Computed values

binary-encounter-Bethe (BEB) theory on Hartree-Fock orbitals with an ωB97M-V threshold gives gaseous Al(PH3) (name: (phosphine)aluminium) (remark: this method missed its lab check) a total electron ionization (EI) cross-section maximum of 10.5 Å².

binary-encounter-Bethe (BEB) theory on Hartree-Fock orbitals with an ωB97M-V threshold gives gaseous PH2Ph (name: phenylphosphine) (remark: this method missed its lab check) a total electron ionization (EI) cross-section maximum of 16.6 Å².